DFT results

Compound & System & Method & Remark & Weakening of adsorption relative to the clean surface (positive if weaker) [eV] \\
\hline
SiH$_{3}$CH$_{3}$ adsorbed on a silicon-terminated NbSi$_{2}$(10$\bar{1}$2) slab precovered with 6.5 bromine atoms per nm² & periodic surface cell of 1.53 square nanometres & RPBE//rev-vdW-DF2 & the same calculation in rev-vdW-DF2 missed its lab check on clean surfaces; the surface itself rearranges; an adsorbed state may be short-lived; it binds differently on the clean surface & 0.29 \\
(CH3)2NNH2 adsorbed on Ir(111) precovered with 3.1 acac per nm² & 1.61 nm² cell, acac: acetylacetonate & r2SCAN+rVV10//rev-vdW-DF2 & the same calculation in rev-vdW-DF2 missed its lab check on clean surfaces; the layer has a lower arrangement that the search missed; the search may have missed a lower arrangement of the layer; the clean surface's cell may differ in width; it binds differently on the clean surface & 1.67 \\